Calculated properties

PtCoO2 delafossite (under biaxial strain of -0.75% in the (11-20) plane) was studied in DFT (PBEsol) (remark: doubtful), where its density of states within about 0.2 eV of the Fermi level equals 0.146 states/eV per atom.
As measured, Al2O3 (phase not stated) has a band gap of 8.8 eV. aluminium oxide (Al2O3) (space group R-3) was studied in LAK, where its calculated band gap equals 6.8 eV.
Within DFT (PBE), CaMnO2 (space group C2/m) (under biaxial strain of -0.8% in the (001) plane) is found to have a net moment of 0.0 μB per atom.
Within PET-OMat-S (machine-learned potential), Fe6PtPd (space group P4/mmm) (sheared by +2.4% between the [100] and [001] axes) is found to have an energy relative to the unstrained cell of 1.615 meV/atom and a shear stress of 1.673 GPa.